Calculated properties

LC-ωPBE-D3(BJ)/SMD//B3LYP-D4 gives NH$_3$-induced Si–Si bond scission in the silicon model cluster SiH$_2$(SiH$_3$)–SiH$_3$ in the aqueous phase (direct mechanism with no adduct intermediate, 3 additional explicit waters, etchant concentration 1 mol/L) (remark: this method missed its lab check; the change with temperature is unreliable) a log10 of the Eyring rate constant per bond (s⁻¹) at 80 °C and 1 M etchant of -12.0. r2SCAN-D4/SMD//B3LYP-D4 predicts that the aqueous oxidation of the Si-Si bond of Si(SiH3)F2-SiH3 (a cluster model of silicon) by H2O2 (3 further explicit waters, etchant at 1 mol/L, multistep oxidation) (remark: this method missed its lab check; the change with temperature is unreliable) has a log10 of the Eyring rate constant per bond (s⁻¹) at 80 °C and 1 M etchant of 7.4. DLPNO-CCSD(T)/CBS//B3LYP-D4 plus ωB97M-V/SMD solvation predicts that Si–O bond cleavage in Si(OH)$_2$F-OSiH$_3$ (a cluster model of SiO$_2$) by H$_2$O$_2$ in aqueous solution with the reagent's O–O bond left intact (plus 3 explicit H2O, etchant conc. 1 M, proceeding associatively) (remark: this method missed its lab check; the change with temperature is unreliable) has a log10 of the Eyring rate constant per bond (s⁻¹) at 80 °C and 1 M etchant of -2.3. PBE0-D3(BJ)/SMD//B3LYP-D4 gives the aqueous cleavage of the Si-O bond of Si(OSi(OH)3)2F-OSi(OH)3 (a cluster model of SiO2) by water (extra explicit H2O: 3, medium: pure water, mechanism: associative) (remark: this method missed its lab check; the change with temperature is unreliable) a base-10 logarithm of the per-bond Eyring rate (s⁻¹) in neat water at 80 °C of 2.3 and a base-10 logarithm of the per-bond Eyring rate (s⁻¹) in neat water at 160 °C of 2.8. r2SCAN-D4/SMD//B3LYP-D4 gives Si–N bond cleavage by HF together with H$_3$O⁺ in the silicon nitride cluster model Si(NH$_2$)$_2$(OH)-NHSiH$_3$ in aqueous solution (3 additional explicit water molecules, 1 M preassociated etchant, associative pathway) (remark: this method missed its lab check; the change with temperature is unreliable; probably overstates the barrier, as another protonated group would leave first; ωB97M-V's Si-N barriers are far below those from measured etch rates) a lg(k/s⁻¹) per bond from Eyring theory at 80 °C and c(preassociated etchant) = 1 mol/L of 8.3. PBE0-D3(BJ)/SMD//B3LYP-D4 gives the aqueous oxidation of the Si-Si bond of Si(OSiH3)(SiH3)(OH)-SiH3 (a cluster model of silicon with oxygen) by peracetic acid (3 more waters included explicitly, 1 mol dm⁻³ etchant, oxidation proceeds stepwise) (remark: this method missed its lab check; the change with temperature is unreliable) a log10 of the Eyring rate constant per bond (s⁻¹) at 80 °C and 1 M etchant of 0.6. DLPNO-CCSD(T)/CBS//B3LYP-D4 plus ωB97M-V/SMD solvation predicts that the SiH$_3$-SiH$_3$ + HCl reaction in water (Si–Si cleavage, cluster model of Si) (3 extra explicit H2O, [preassociated etchant] = 1 M, direct route, no adduct) (remark: this method missed its lab check; the change with temperature is unreliable) has a lg(k/s⁻¹) per bond from Eyring theory at 80 °C and c(preassociated etchant) = 1 mol/L of -8.5. r2SCAN-D4/SMD//B3LYP-D4 gives the reaction in which peroxyacetic acid oxidizes the Ge–Si bond of Ge(OSiH$_3$)$_2$(SiH$_3$)-SiH$_3$, a molecular model of SiGe underneath its native oxide, in water (3 more waters included explicitly, 1 mol dm⁻³ etchant, oxidation proceeds stepwise) (remark: this method missed its lab check; the change with temperature is unreliable; ωB97M-V's barriers for Ge and SiGe are far above those from measured etch rates) a log10 of the Eyring rate constant per bond (s⁻¹) at 80 °C and 1 M etchant of 0.3. PBE0-D3(BJ)/SMD//B3LYP-D4 predicts that Si-Ge bond oxidation in SiGe (modeled as a SiH$_3$-GeH$_3$ cluster) by peracetic acid (PAA) in aqueous solution (3 extra explicit waters, c(etchant) = 1 mol/L, oxidation in one step) (remark: this method missed its lab check; the change with temperature is unreliable; ωB97M-V's barriers for Ge and SiGe are far above those from measured etch rates) has a log10 of the Eyring rate constant per bond (s⁻¹) at 80 °C and 1 M etchant of -3.4. ωB97M-V/C-PCM//B3LYP-D4 gives cleavage of the Si–C bond in SiF$_3$-CH$_3$, a molecular model of low-k organosilicate glass, by the HF$_2$⁻ ion in water (1 further explicit water, etchant at 1 mol/L, associative path) (remark: this method missed its lab check; the change with temperature is unreliable; B3LYP-D4 and ωB97M-V disagree, so the saddle may be misplaced; with so few waters the separated reactants lie too high, so the etchant seems too reactive) a log10 of the Eyring rate constant per bond (s⁻¹) at 80 °C and 1 M etchant of -7.8. PBE0-D3(BJ)/SMD//B3LYP-D4 predicts that the Si–N bond-breaking reaction between OH⁻ and a cluster mimicking silicon nitride (Si(NH$_2$)$_2$F-N(SiH$_3$)$_2$) under aqueous conditions (plus 3 explicit H2O, etchant conc. 1 M, proceeding associatively) (remark: this method missed its lab check; the change with temperature is unreliable; probably overstates the barrier, as another protonated group would leave first; ωB97M-V's Si-N barriers are far below those from measured etch rates) has a log10 of the Eyring rate constant per bond (s⁻¹) at 80 °C and 1 M etchant of 3.1. ωB97M-V/C-PCM//B3LYP-D4 predicts that the aqueous oxidation of the Si-H bond of Si(SiH3)3-H (a cluster model of silicon) by H2O2 with HF (3 more explicit waters, c(etchant) = 1 mol/L, etchant preassembled, oxidation in one step) (remark: this method missed its lab check; the change with temperature is unreliable; B3LYP-D4 and ωB97M-V disagree, so the saddle may be misplaced; probably too high, as this functional overestimates saddles with a long O-O bond) has a lg(k/s⁻¹) per bond from Eyring theory at 80 °C and c(preassociated etchant) = 1 mol/L of -13.5. LC-ωPBE-D3(BJ)/SMD//B3LYP-D4 predicts that the aqueous cleavage of the Si-N bond of Si(NH2)-NH at a corner of the cage Si4(NH)6, whose other corners bear H (a cluster model of silicon nitride) by water (3 further explicit waters, in pure water, associative path) (remark: this method missed its lab check; the change with temperature is unreliable; ωB97M-V's Si-N barriers are far below those from measured etch rates) has a base-10 logarithm of the per-bond Eyring rate (s⁻¹) in neat water at 80 °C of 0.7 and a base-10 logarithm of the per-bond Eyring rate (s⁻¹) in neat water at 160 °C of 1.4. r2SCAN-D4/SMD//B3LYP-D4 predicts that the aqueous cleavage of the Si-Cl bond of Si(SiH3)3-Cl (a cluster model of silicon after a halogen's etch) by F⁻ (no further explicit waters, etchant at 1 mol/L, direct path with no adduct) (remark: this method missed its lab check; the change with temperature is unreliable; rough, as its top isn't a saddle; with so few waters the separated reactants lie too high, so the etchant seems too reactive) has a log10 of the Eyring rate constant per bond (s⁻¹) at 80 °C and 1 M etchant of 9.6. PBE0-D3(BJ)/SMD//B3LYP-D4 gives Si–Si bond rupture on H₂O attack in aqueous medium (silicon represented by the cluster Si(OH)$_3$–SiH$_3$) (extra explicit H2O: 6, medium: pure water, mechanism: associative) (remark: this method missed its lab check; the change with temperature is unreliable) a base-10 logarithm of the per-bond Eyring rate (s⁻¹) in neat water at 80 °C of -1.0 and a base-10 logarithm of the per-bond Eyring rate (s⁻¹) in neat water at 160 °C of -0.2. ωB97M-V/C-PCM//B3LYP-D4 gives the H$_3$PO$_4$-assisted Si-N hydrolysis step in aqueous etching of SiCN (modeled by the Si(CH$_3$)(OH)$_2$-NHSiH$_3$ cluster) (plus 3 explicit H2O, etchant conc. 1 M, proceeding associatively) (remark: this method missed its lab check; the change with temperature is unreliable; ωB97M-V's Si-N barriers are far below those from measured etch rates) a log10 of the Eyring rate constant per bond (s⁻¹) at 80 °C and 1 M etchant of 3.8 and a log10 of the Eyring rate constant per bond (s⁻¹) at 160 °C and 1 M etchant of 3.4. PBE0-D3(BJ)/SMD//B3LYP-D4 gives the aqueous cleavage of the Si-N bond of Si(NHSiH3)2(NH2)-NH2 (a cluster model of silicon nitride) by HF (3 further explicit waters, etchant at 1 mol/L, associative path) (remark: this method missed its lab check; the change with temperature is unreliable; ωB97M-V's Si-N barriers are far below those from measured etch rates) a log10 of the Eyring rate constant per bond (s⁻¹) at 80 °C and 1 M etchant of 8.7. r2SCAN-D4/SMD//B3LYP-D4 predicts that Ga-O bond cleavage by H$_3$PO$_4$ in aqueous solution in Ga(OH)$_2$(H$_2$O)-OZn(OH)(H$_2$O)$_2$ (a cluster model for In, Ga, Zn or Sn oxides such as IGZO or ITO) (extra explicit waters: 3, etchant: 1 M, path: new group binds to the metal first) (remark: this method missed its lab check; the change with temperature is unreliable; the metal has fewer neighbors than in many solids, so may react far more easily than its film; the metal may hold too few waters; ωB97M-V's barriers on metals are below measured ones; forms with a further bridge, which can be much lower, were left out) has a log10 of the Eyring rate constant per bond (s⁻¹) at 80 °C and 1 M etchant of 6.6 and a log10 of the Eyring rate constant per bond (s⁻¹) at 160 °C and 1 M etchant of 7.8. DLPNO-CCSD(T)/CBS//B3LYP-D4 plus ωB97M-V/SMD solvation predicts that the aqueous cleavage of the Si-O bond of Si(OH)3-OPO(OH)2 (a cluster model of phosphosilicate glass) by acid hydrolysis with H3O⁺ (3 further explicit waters, etchant at 1 mol/L, associative path) (remark: this method missed its lab check; the change with temperature is unreliable; probably too high, as the hydronium must stay beside the bond) has a log10 of the Eyring rate constant per bond (s⁻¹) at 80 °C and 1 M etchant of 1.3 and a log10 of the Eyring rate constant per bond (s⁻¹) at 160 °C and 1 M etchant of 1.2. r2SCAN-D4/SMD//B3LYP-D4 gives the aqueous cleavage of the Si-H bond of Si(BH3⁻)(SiH3)(OH)-H (a cluster model of silicon with boron) by HF2⁻ (3 further explicit waters, etchant at 1 mol/L, direct path with no adduct) (remark: this method missed its lab check; the change with temperature is unreliable; continuum solvation is poor at so high a charge) a log10 of the Eyring rate constant per bond (s⁻¹) at 80 °C and 1 M etchant of -1.3. DLPNO-CCSD(T)/CBS//B3LYP-D4 plus ωB97M-V/SMD solvation gives Si–C bond cleavage by HF in the low-k organosilicate cluster model Si(OSiH$_3$)$_3$-CH$_3$ in aqueous solution (direct mechanism with no adduct intermediate, 3 additional explicit waters, etchant concentration 1 mol/L) (remark: this method missed its lab check; the change with temperature is unreliable) a log10 of the Eyring rate constant per bond (s⁻¹) at 80 °C and 1 M etchant of -16.5. LC-ωPBE-D3(BJ)/SMD//B3LYP-D4 predicts that the aqueous cleavage of the In-As bond of InCl2(H2O)-AsH2 (a cluster model of InAs) by OH⁻ (3 further explicit waters, etchant at 1 mol/L, hydrolysis) (remark: this method missed its lab check; the change with temperature is unreliable; the metal has fewer neighbors than in many solids, so may react far more easily than its film; the metal may hold too few waters; ωB97M-V's barriers on metals are below measured ones) has a log10 of the Eyring rate constant per bond (s⁻¹) at 80 °C and 1 M etchant of -2.5. r2SCAN-D4/SMD//B3LYP-D4 gives the aqueous cleavage of the Si-O bond of Si(OH)3-OAs(OH)2 (a cluster model of arsenic-doped oxide) by water (extra explicit H2O: 3, medium: pure water, mechanism: associative) (remark: this method missed its lab check; the change with temperature is unreliable) a base-10 logarithm of the per-bond Eyring rate (s⁻¹) in neat water at 80 °C of 1.4 and a base-10 logarithm of the per-bond Eyring rate (s⁻¹) in neat water at 160 °C of 1.8. ωB97M-V/C-PCM//B3LYP-D4 gives the aqueous cleavage of the Si-N bond of Si(OPO(OH)2)(OH)2-NHSiH3 (a cluster model of nitride in phosphoric acid) by water (3 further explicit waters, in pure water, associative path) (remark: this method missed its lab check; the change with temperature is unreliable; ωB97M-V's Si-N barriers are far below those from measured etch rates) a base-10 logarithm of the per-bond Eyring rate (s⁻¹) in neat water at 80 °C of 7.5 and a base-10 logarithm of the per-bond Eyring rate (s⁻¹) in neat water at 160 °C of 8.0.